| formula | symmetry | system | method | result |
|---|---|---|---|---|
| Fr2NiF6 | Fm-3m | +0.75% biaxial strain in the (001) plane | DFT (PBEsol) | hole eff. mass (directional harmonic avg.) 3.103 m_0; strain energy Es -0.043 meV per atom; direction-averaged in-plane stress σip (positive for tension) 0.200 GPa |
| CoNi5 | P-62m, No. 189 | - | PBEsol+DMFT | maximum PM-phase persistent d-shell moment 1.267 Bohr magnetons; maximum equal-time d-shell moment 1.753 Bohr magnetons; m*/m_band 2.451 |